DFT results

We ran PBEsol ΔSCF on r²SCAN+rVV10 geometries on a surface Co atom (bonded to 9 Co, and to Al of the adsorbate; 0.2 Å below the adsorbate-free surface's top heavy atom) beside intact adsorbed AlCl3 on bare (0001)-oriented cobalt surface (adsorption density 1.19 nm⁻²) (remark: its lab check passed, but had no case like this; at best metastable, as a reacted form is lower; about the mean of a spin-split line) and found that its Co 2p3/2 BE shift from the substrate signal is -0.13 eV.